Formula, System, Method, Remark, Result
amorphous Ga-Zn-O with Ga:Zn = 5:1, "Ga atom (with a share of the trapped electrons; neighbours O at 1.89, 1.93 and 2.00 Å; nearest metal Zn at 2.45 Å; 3.59 Å from the defect) at interstitial H (charge -1; as a hydroxyl; nearest metals Ga at 2.3 Å, Ga at 2.6 Å, Ga at 2.7 Å, Zn at 3.0 Å and Ga at 3.2 Å)", LAK on r²SCAN geometries, "such values missed their lab check; a learned potential made the glass; metals trap two of the electrons; includes a lasting rearrangement of the glass; the sign means little, as η is near 1", C_Q (e²qQ/h) of ⁷¹Ga -28.5 MHz; quadrupolar asymmetry parameter ηQ 1
Ga₂O₃ in the amorphous phase, "Ga atom (bonded to 4 O; 2.97 Å from the defect) at an O vacancy holding one H (charge +1; as H on metal; the missing O was bonded to 3 Ga; nearest metals Ga at 1.6 Å, Ga at 2.8 Å, Ga at 3.0 Å, Ga at 3.1 Å and Ga at 3.3 Å)", LAK on r²SCAN geometries, "such values missed their lab check; a learned potential made the glass; the sign means little, as η is near 1", C_Q (e²qQ/h) of ⁷¹Ga 16.6 MHz
amorphous In-Ga-O with In:Ga = 1:5, "Ga atom (bonded to 4 O at 1.81 to 1.88 Å), defect-free, melt-quenched sample 7", r²SCAN with semicore states, "such values missed their lab check; a learned potential made the glass; the sign means little, as η is near 1", C_Q (e²qQ/h) of ⁷¹Ga -18.4 MHz